Calculated properties

DD-PBE0 on HSE06 geometries gives the point defect Os_Hf in monoclinic HfO₂ [No. 14] (charge 0, spin 1, about C1 symmetry) a total spin-up minus spin-down population of the Hf atoms of 0.03 electrons, a total spin-up minus spin-down population of the O atoms of 0.45 electrons and a total spin-up minus spin-down population of the Os atoms of 1.52 electrons. PBEsol on HSE06 geometries predicts that N_O–Ti_Hf in ordered Hf₀.₅Zr₀.₅O₂ [No. 7] (polar orthorhombic phase, Hf and Zr in alternate (001) planes, charge 0, spin 1/2, on the O site with 2 Hf and 1 Zr at a mean 2.11 Å, about C1 symmetry) (remark: this charge is never the stable one) has a total spin-up minus spin-down population of the Hf atoms of 0.00 electrons, a total spin-up minus spin-down population of the N atoms of 0.74 electrons, a total spin-up minus spin-down population of the O atoms of 0.27 electrons, a total spin-up minus spin-down population of the Ti atoms of -0.01 electrons and a total spin-up minus spin-down population of the Zr atoms of 0.00 electrons.